At the HSE06-D3(BJ)//r2SCAN+rVV10 level, the etch step I(g) → I (on its neighbour Si), with the surface's Si-Si parted (the first reaction of I• near the Si-Si chain bond of (*Si)(*SiH)2SiI) on mono-H-terminated Si(110), one H per top-layer Si (1.25 nm^2 surface supercell) (remark: this method missed its lab check on barriers; a barrierless path may exist; another bond may react more easily; semilocal DFT tends to lower or remove radicals' barriers) shows an activation energy Ea, referenced to the adsorbed state of 0.24 eV and an activation barrier in the reverse direction of 0.21 eV.
According to HSE06-D3(BJ)//r2SCAN+rVV10 with a CCSD(T) cluster correction, the etch step (*O)SiF3 + H2S(g) → *OH + SiF3(SH)(g) (H2S breaking the last Si-O back bond; once the site has reacted with 2 HF) on α-cristobalite SiO2(101) slab terminated by 4.9 single Si–OH groups per nm² of surface (supercell cross-section 1.63 nm²) (remark: r2SCAN+rVV10 missed its lab check on barriers) has a forward barrier from the adsorbed state of 2.22 eV, a transition state energy ETS referenced to the free reactants of 1.74 eV and a reverse activation barrier with respect to the adsorbed final state of 1.36 eV.